formula & space group & system & experiment & functional & remark & result \\
\hline
Rb2NaMgF6 & I4/mmm & Cs substituting for Rb, 1 in 6 & - & r²SCAN & - & energy of substitution 0.10 eV \\
Rh2CoSe6 (110) & C2/m & d_slab = 7.2 Å & - & GGA-PBEsol & - & average nearest-neighbor distance 2.329 Å; slab thickness between the outermost nuclei 6.443 Å; shortest nearest-neighbor distance 2.259 Å \\
YPdBC & - & (100) film, thickness t ≈ 9 Å (ordered-cell indices) & - & AM05 & - & WF 3.43 eV \\
LiFeO3 & P1 & - & - & GGA-PBEsol & not the ground state & largest single-site spin moment (m_max) 2.146 μB \\
Mg2IrInO6 & R3 & neutral antisite In on the Ir sublattice (In_Ir), 40-atom supercell, referenced to the pure elements & - & GGA-PBEsol & not the ground state & formation energy -1.53 eV \\
Ce2N2Se (10-11) & P-3m1 & d_slab = 6.1 Å & - & r²SCAN & - & γ_surf 1.27 J/m^2 \\
Ni8AgCu4Sn3 & Pmmm & substitutional In impurity at the Sn site (In_Sn) (site 1 of 2), on 1 of 6 sublattice sites & - & vdW-DF3-opt2 & - & electronic density of states near the Fermi level (within about 0.4 eV) 0.478 states/eV per atom \\
Au4Cu2Zn3 & - & (001) film, about 12 Å thick (on the ordered crystal's own axes), with Ag for the outermost Au & - & BEEF-vdW & - & WF 4.41 eV \\
Ta4VCrFe2 & P4/mmm & - & - & r²SCAN & - & electronic density of states near the Fermi level (within about 0.4 eV) 0.782 states/eV per atom; spin polarization ratio near the Fermi energy -0.25 %; largest single-site spin moment (m_max) 1.444 μB \\
NiSe (110) & P42/mnm & d_slab = 9.1 Å & - & LDA & - & WF 5.02 eV \\
BaCu3O4 & Cmmm & Sn substituting for Cu (site 2 of 2), 1 in 12 & - & GGA-PBEsol & doubtful: the moment doesn't fit the electron count, so bands are partly filled on this k-mesh & electronic density of states near the Fermi level (within about 0.4 eV) 0.348 states/eV per atom; spin polarization ratio near the Fermi energy -1.72 %; total magnetic moment per cell 1.256 μB; largest single-site spin moment (m_max) 0.418 μB \\
Fe2CoPtNi2 (110) & P4mm & d_slab = 5.5 Å & - & GGA-PBEsol & - & average nearest-neighbor distance 2.437 Å; slab thickness between the outermost nuclei 3.844 Å; shortest nearest-neighbor distance 2.373 Å \\
orthorhombic perovskite SrMoO3 & Imma & - & SrMoO3 (Pm-3m): formation enthalpy -306 kcal/mol, or -2.65 eV/atom (298 K) & r²SCAN & - & E_form -2.66 eV/atom \\
TaNbCN & P3m1 & substitutional P impurity at the C site (P_C), on 1 of 9 sublattice sites & - & r²SCAN & - & lattice constant a 3.020 Å; c lattice constant 5.786 Å; avg. dopant–NN distance (6 neighbors) 2.371 Å; lattice volume change on a per-atom basis 2.353 % \\
Ga3AlSb4 & Pm & Cd substituting for Al, 1 in 4 & - & HSE & - & energy of substitution 0.95 eV \\
PtAg & R-3m & - & - & r2SCAN+rVV10 & doubtful: it includes the strain energy of another functional's geometry & E_form -0.03 eV/atom \\
AgNCO & P21/m & - & - & r2SCAN+D3(BJ) & - & conduction-band effective mass 1.59 m₀ \\
Fe2Ge (110) & I4/mmm & d_slab = 10.8 Å & - & HSE & - & WF 4.30 eV \\
Rb2VCl5Br & I4mm & substitutional Cr impurity at the vanadium site (Cr_V), on 1 of 4 sublattice sites & - & r²SCAN & - & lattice constant a 7.101 Å; c lattice constant 10.07 Å; avg. dopant–NN distance (6 neighbors) 2.380 Å; lattice volume change on a per-atom basis 0.203 % \\
Sc3PtZn3Si2 (10-10) & P-62m & d_slab = 22.5 Å & - & MACE-MPA-0 (machine-learned potential) & - & γ_surf 1.50 J/m^2 \\
NaSrAs (110) & F-43m & d_slab = 7.6 Å & - & optB88-vdW & doubtful: it includes the strain energy of another functional's geometry & γ_surf 0.64 J/m^2 \\
Ba2SrIn & I-4 & - & - & HSE & - & computed band gap 0.00 eV \\
In3Te (001) & Pnma & d_slab = 12.9 Å & - & GGA-PBEsol & - & average nearest-neighbor distance 3.028 Å; slab thickness between the outermost nuclei 11.46 Å; shortest nearest-neighbor distance 2.986 Å \\
Mg6PtAg2 (10-11) & P-3m1 & d_slab = 3.7 Å & - & mBEEF & doubtful & electronic density of states near the Fermi level (within about 0.2 eV) 0.485 states/eV per atom \\
Sb2S2Te & R-3m & - & - & rev-vdW-DF2 & - & lowest Γ-point phonon frequency excluding acoustic modes (imaginary reported as negative) 51.14 cm^-1 \\
Fe4Al3 & I4/mmm & - & - & HSE & doubtful: it includes the strain energy of another functional's geometry & E_form -0.15 eV/atom \\
CaAgGe2 & - & (010) film, ca. 8 Å thick, in the ordered crystal's own setting, outermost Ag sites occupied by Cd & - & r²SCAN & - & electronic density of states near the Fermi level (within about 0.2 eV) 0.282 states/eV per atom \\
BaSrCaFeO6 & F-43m & - & - & r²SCAN & - & lattice constant a 8.140 Å \\
Bi2CuO4 (100) & I4/mmm & d_slab = 7.8 Å & bulk Bi2CuO4 (P4/ncc): band gap 1.75 eV & HSE & - & computed band gap 0.00 eV \\
W3NbMo2Pt2 & I212121 & - & - & PET-OMAD-S (machine-learned potential) & - & cell volume per atom 15.5 Å3/atom \\
MnFe2PdNi2 & - & (110) film, ca. 7 Å thick, in the ordered crystal's own setting, outermost Mn sites occupied by Pt & - & HSEsol & - & computed band gap 0.00 eV \\
Sc6SiS5 (010) & C2/m & d_slab = 16.5 Å & - & r²SCAN & - & WF 2.87 eV \\